Computed values

At the SevenNet-0 (machine-learned potential) level, RuNi₇Ge₄ (space group P3̄m1) shows a formation energy from the elements of -0.29 eV/atom.